α-cristobalite SiO2(101) with 4.9 single silanols per nm², Si atom (in C3H8Si; bonded to 3 C, and to O of the surface) of the adsorbed product of the step O-SiMe3* + H → O-SiMe2(CH2)* + H2 (earlier: SiMe3(NMe2) binds at O-H and loses NMe2 as HNMe2), coverage 0.61 per nm² / r2SCAN on r2SCAN+rVV10 geometries (remark: the product may have lower forms) / Bader charge on Si in the ground state: 2.92 e / Bader charge on Si in the core-hole state, including the charge of the hole: 2.28 e / extra electrons in the adsorbate's Bader volumes with the core hole relative to the ground state (overestimate of charge transfer): 0.20